Calculated properties

Task: estimate the LDA result for a parallel bilayer of GaS in AbbA AbbA stacking (strain: +2% biaxial, stacking order: bottom → top, anions: uppercase) (remark: not checked against measurements).
Answer: energy relative to AbbA BccB stacking 58.52 meV per unit cell and interlayer spacing between the facing atomic planes 3.727 Å

Q: What does LDA give for a bilayer of GaSe-type In2SeTe (Te-In-In-Se from the bottom) on GaSe-type In2SeTe (Se-In-In-Te from the bottom) in AbbA AbbA stacking (sites lettered from the bottom, anions in capitals) (remark: not checked against measurements)?
A: The energy relative to AbbA BccB stacking is 94.23 meV per unit cell and the interlayer spacing between the facing atomic planes is 4.022 Å.

Task: estimate the optB86b-vdW result for a bilayer of GaSe-type Ga2SeTe (Se-Ga-Ga-Te from the bottom) in AbbA AbbA stacking (bottom-up stacking notation, uppercase anions) (remark: not checked against measurements; sensitive to the choice of valence shells).
Answer: energy relative to AbbA BccB stacking 84.12 meV per unit cell and interlayer spacing between the facing atomic planes 4.014 Å

Q: What does r2SCAN+rVV10 give for a parallel bilayer of GaSe-type AlTe with its upper layer shifted 5/12 of the cell's long diagonal from AbbA AbbA stacking (sites lettered from the bottom, anions in capitals, AbbA BccB is at 1/3) (remark: not checked against measurements)?
A: The energy relative to AbbA BccB stacking is 9.13 meV per unit cell, the interlayer spacing between the facing atomic planes is 3.675 Å and the electrostatic potential step (vacuum above minus below) is -12.3 mV.

Task: estimate the LDA result for a parallel bilayer of GaSe in AbbA AbbA stacking (strain: +4% biaxial, stacking order: bottom → top, anions: uppercase) (remark: not checked against measurements).
Answer: energy relative to AbbA BccB stacking 76.44 meV per unit cell and interlayer spacing between the facing atomic planes 3.817 Å